[HSE06 hybrid DFT] tetragonal rutile SnO2, Sn-site Ca (Ca_Sn), charge +1, spin 3/2, about Cs symmetry, nucleus: O with 3 Sn at 2.04 to 2.12 Å, 2.8 Å from the atom with the most spin, mean of 2 alike (remark: the ground state is unsure): p-projected spin magnetization within the atom's PAW sphere = 0.046 electrons
[HSE06 hybrid DFT] beta-Ga2O3 (C2/m), Ti on Ga's site, charge 0, spin 1/2, on the Ga site with 6 O at a mean 2.00 Å, about Cs symmetry, nucleus: O with 2 Ga at 1.84 Å and 1 Ti at 1.96 Å, 1.96 Å from the atom with the most spin: p-projected spin magnetization within the atom's PAW sphere = -0.009 electrons
[HSE06 hybrid DFT] h-BN (#194), N-on-B antisite defect (N_B), at the measured lattice, charge +1, spin 1/2, about D3h symmetry, nucleus: N with 3 N at 1.38 Å, part of the defect and with the most spin: p-projected spin magnetization within the atom's PAW sphere = 0.377 electrons
[HSE06 hybrid DFT] baddeleyite-type HfO2, O-site N complexed with Hf-site Sn (N_O–Sn_Hf), charge +2, spin 1/2, on the O site with 3 Hf at a mean 2.08 Å, about C1 symmetry, nucleus: O with 3 Hf at 2.05 to 2.11 Å, 2.71 Å from the atom with the most spin: p-projected spin magnetization within the atom's PAW sphere = 0.023 electrons
[HSE06 hybrid DFT] rutile GeO2 (P42/mnm), Rh on Ge's site, charge 0, spin 1/2, about D2h symmetry, nucleus: O with 2 Ge at 1.88 Å and 1 Rh at 1.93 Å, 1.93 Å from the atom with the most spin, mean of 2 alike: p-projected spin magnetization within the atom's PAW sphere = 0.070 electrons
[HSE06 hybrid DFT] wurtzite GaN, Ga-site Ca complexed with Ga-site Si (Ca_Ga–Si_Ga), charge +1, spin 1/2, about C1 symmetry, nucleus: N with 3 Ga at 1.96 to 1.98 Å and 1 Ca at 2.26 Å, with the most spin: p-projected spin magnetization within the atom's PAW sphere = 0.506 electrons
[HSE06 hybrid DFT] wurtzite AlN (P63mc), Se on N's site, charge 0, spin 1/2, about Cs symmetry, nucleus: N with 4 Al at 1.88 to 1.89 Å, 1.89 Å from the atom with the most spin: p-projected spin magnetization within the atom's PAW sphere = 0.014 electrons
[HSE06 hybrid DFT] zircon-type HfSiO4, O-site F complexed with Si-site P (F_O–P_Si), charge +1, spin 1/2, about Cs symmetry, nucleus: O with 1 P at 1.54 Å and 2 Hf at 2.26 Å, 1.54 Å from the atom with the most spin (remark: this charge is never the stable one): p-projected spin magnetization within the atom's PAW sphere = 0.064 electrons
[HSE06 hybrid DFT] θ-Al2O3, O-site F complexed with Al-site Hf (F_O–Hf_Al), charge -1, spin 1/2, on the O site with 3 Al at a mean 1.83 Å and the Al site with 6 O at a mean 1.93 Å, about C1 symmetry, nucleus: O with 3 Al at 1.76 to 1.81 Å, 3.26 Å from the atom with the most spin: p-projected spin magnetization within the atom's PAW sphere = 0.029 electrons
[HSE06 hybrid DFT] quartz (SiO2) (#154), Si-site P complexed with Si-site Zr (P_Si–Zr_Si), charge 0, spin 1/2, about C1 symmetry, nucleus: O with 1 Si at 1.63 Å and 1 P at 1.64 Å, 1.64 Å from the atom with the most spin (remark: this charge is never the stable one): p-projected spin magnetization within the atom's PAW sphere = 0.100 electrons
[HSE06 hybrid DFT] B4 ZnO, O-site N complexed with O-site S (N_O–S_O), charge +2, spin 1/2, about C1 symmetry, nucleus: O with 4 Zn at 1.95 to 2.00 Å, 3.85 Å from the atom with the most spin: p-projected spin magnetization within the atom's PAW sphere = 0.033 electrons
[HSE06 hybrid DFT] periclase (MgO), Mg-site Pt (Pt_Mg), charge -1, spin 1/2, about D4h symmetry, nucleus: O with 5 Mg at 1.89 to 2.08 Å, 2.45 Å from the atom with the most spin, mean of 2 alike: p-projected spin magnetization within the atom's PAW sphere = -0.011 electrons
[HSE06 hybrid DFT] ZrSiO4 (I41/amd), N on O's site next to Y on Zr's site, charge 0, spin 1, about Cs symmetry, nucleus: N with 1 Si at 1.78 Å, 1 Zr at 2.26 Å and 1 Y at 2.69 Å, part of the defect and with the most spin: p-projected spin magnetization within the atom's PAW sphere = 1.109 electrons
[HSE06 hybrid DFT] InGaZnO4 (P2/m), Tc on Ga's site, Ga and Zn ordered in rows, charge 0, spin 2, about Cs symmetry, nucleus: O with 1 Ga at 1.84 Å, 1 Zn at 1.99 Å and 1 Tc at 2.03 Å, 2.03 Å from the atom with the most spin, mean of 2 alike: p-projected spin magnetization within the atom's PAW sphere = 0.071 electrons
[HSE06 hybrid DFT] bixbyite In2O3, In-site Zn complexed with In-site Zr (Zn_In–Zr_In), charge +1, spin 1/2, on the In site with 6 O at a mean 2.19 Å and the In site with 6 O at a mean 2.19 Å, about C1 symmetry, nucleus: O with 3 In at 2.17 to 2.27 Å, with the most spin: p-projected spin magnetization within the atom's PAW sphere = 0.672 electrons
[HSE06 hybrid DFT] m-ZrO2, O-site F complexed with Zr-site Ga (F_O–Ga_Zr), charge +1, spin 1/2, on the O site with 3 Zr at a mean 2.09 Å, about C1 symmetry, nucleus: O with 1 Ga at 1.90 Å and 2 Zr at 2.10 to 2.15 Å, 2.67 Å from the atom with the most spin (remark: a lower, rearranged state exists): p-projected spin magnetization within the atom's PAW sphere = 0.027 electrons
[HSE06 hybrid DFT] HfZrO4 (Pc), Cr on Hf's site, polar orthorhombic phase, Hf and Zr in alternate (001) planes, charge -1, spin 3/2, about C1 symmetry, nucleus: O with 2 Zr at 2.08 to 2.21 Å, 1 Cr at 2.21 Å and 1 Hf at 2.24 Å, 2.21 Å from the atom with the most spin: p-projected spin magnetization within the atom's PAW sphere = 0.002 electrons
[HSE06 hybrid DFT] anatase (TiO2), Ti-site Co (Co_Ti), charge +2, spin 3/2, about C1 symmetry, nucleus: O with 1 Co at 1.78 Å and 2 Ti at 2.20 to 2.38 Å, 1.78 Å from the atom with the most spin (remark: a lower, rearranged state exists): p-projected spin magnetization within the atom's PAW sphere = 0.729 electrons
[HSE06 hybrid DFT] beta-Si3N4, Si-site Sc (Sc_Si), charge 0, spin 1/2, about Cs symmetry, nucleus: N with 2 Si at 1.74 Å and 1 Sc at 2.06 Å, with the most spin: p-projected spin magnetization within the atom's PAW sphere = 0.455 electrons
[HSE06 hybrid DFT] cubic Y2O3 (#206), O-site F complexed with an Y vacancy (F_O–V_Y), charge -1, spin 1/2, on the Y site with 6 O at a mean 2.28 Å, about C1 symmetry, nucleus: O with 3 Y at 2.28 to 2.40 Å, with the most spin (remark: this charge is never the stable one): p-projected spin magnetization within the atom's PAW sphere = 0.686 electrons
[HSE06 hybrid DFT] 4H-SiC, Si-site Be complexed with an O interstitial (Be_Si–O_i), 4H polytype, charge -1, spin 1/2, on the quasi-cubic site of Si, about Cs symmetry, nucleus: O with 1 C at 1.36 Å, 1 Si at 1.67 Å and 1 Be at 1.78 Å, part of the defect, 1.36 Å from the atom with the most spin: p-projected spin magnetization within the atom's PAW sphere = 0.062 electrons
[HSE06 hybrid DFT] Si2N2O (#36), Si-site Al complexed with an O-on-N antisite defect (Al_Si–O_N), charge +1, spin 1/2, about C1 symmetry, nucleus: O with 2 Si at 1.60 to 1.64 Å, 2.65 Å from the atom with the most spin: p-projected spin magnetization within the atom's PAW sphere = 0.024 electrons